Calculated properties

crystal  space group  system  functional  remark  minimum first-shell distance around Ir [angstrom]  maximum distance from Ir to its first-shell neighbors [angstrom]
Zn$_{2}$IrMgO$_{6}$  R3, rhombohedral  external pressure of 15 GPa  r2SCAN meta-GGA  doubtful  1.911  1.923
GaIrCa$_{2}$O$_{6}$  C2/m, monoclinic  -  r2SCAN meta-GGA  -  1.971  1.984